Simulation summary

1. intermediate IM2 in the Si-Ge bond-breaking reaction of OH⁻(aq) with the SiGe model cluster SiH₂(OH)-Ge(GeH₃)₃, 3 further explicit waters, etchant at 1 mol/L, associative path; at this point: with the bond broken and a new group on the center: B3LYP-D4/C-PCM Si-Ge distance (bond to the leaving group) 4.106 Å
2. a single Ru adatom on Mo(110) with Cu in a quarter of its top layer: PBEsol (remark: not checked against measurements; the added element's arrangement is assumed) hopping diffusion barrier in the easiest direction 1.001 eV, barrier for exchange with a surface atom 0.939 eV
3. ZnEt2 adsorbed on bare monoclinic HfO2(-111), undissociated, 0.76 molecules/nm²: r²SCAN+rVV10 (remark: not checked against measurements) adsorption energy (negative if bound) -1.64 eV
4. amorphous In-Zn-O with In:Zn = 5:1, In atom (bonded to 5 O; 3.48 Å from the defect) at interstitial H (charge +1; as a hydroxyl; nearest metals In at 2.6 Å, In at 2.7 Å, In at 2.7 Å, In at 2.8 Å and In at 3.0 Å): r²SCAN (remark: such values missed their lab check, which had only other elements; a learned potential made the glass) quadrupole coupling C_Q of ¹¹⁵In 135 MHz, field-gradient asymmetry η 0.88